Calculated properties

formula & symmetry & system & theory & calculated highest occupied to lowest unoccupied eigenvalue gap [eV] \\
\hline
ordered Sn$_{0.4375}$Ge$_{0.375}$Si$_{0.1875}$ & #6 & neutral Ge-on-Si antisite defect (site 1 of 3), 32-atom simulation cell & HISS & 0.102 \\